First-principles data

tin silicide SnSi5 in #42, neutral Si on the Sn site (site 2 of 2), 36 atoms per supercell / r2SCAN / theoretical maximum bandgap in the neighbourhood of the Fermi energy: 0.364 eV
MgCdSe2 in P3m1, P substituting for Se (next to 1 Cd and 3 Mg), 25% P / PBE0 / theoretical maximum bandgap in the neighbourhood of the Fermi energy: 1.211 eV / theoretical highest occupied to lowest unoccupied eigenvalue gap: 0.000 eV
zincblende gallium monophosphide in #216 / LDA / theoretical maximum bandgap in the neighbourhood of the Fermi energy: 1.441 eV / theoretical highest occupied to lowest unoccupied eigenvalue gap: 1.441 eV; vs measured: band gap 2.25 eV (p-type)
rhombohedral tetraaluminium tricarbide in #166, (0001) biaxial strain, ε_∥ = +1.5% / PBE0@PBE / theoretical maximum bandgap in the neighbourhood of the Fermi energy: 2.874 eV / theoretical highest occupied to lowest unoccupied eigenvalue gap: 2.874 eV; vs measured: unstrained Al4C3 (R-3m): band gap 2.0 eV (approximate value)
indium gallium aluminum nitride In2GaAlN4 in #156, neutral In on the Ga site, 32 atoms per supercell / HSE06@PBE / theoretical maximum bandgap in the neighbourhood of the Fermi energy: 1.435 eV / theoretical highest occupied to lowest unoccupied eigenvalue gap: 1.435 eV
ordered Hg0.5Zn0.5S in #8, Hg-site Al (site 2 of 3), doped with 16.7% aluminum / PBE / theoretical maximum bandgap in the neighbourhood of the Fermi energy: 0.702 eV / theoretical highest occupied to lowest unoccupied eigenvalue gap: 0.000 eV
magnesium zinc telluride MgZn2Te3 in #156 / HSE06@PBE / theoretical maximum bandgap in the neighbourhood of the Fermi energy: 2.237 eV / theoretical highest occupied to lowest unoccupied eigenvalue gap: 2.237 eV
SiO2 (silicon(IV) oxide) in #5, Si-site Al (site 2 of 4), doped with 25% aluminum / HSE06+D3(BJ) / theoretical maximum bandgap in the neighbourhood of the Fermi energy: 6.089 eV / theoretical highest occupied to lowest unoccupied eigenvalue gap: 0.186 eV / total magnetic moment per cell: 1 μB / largest on-site spin moment: 0.352 μB; vs measured: undoped SiO2 (amorphous, fused silica): band gap 9.0 eV (298 K)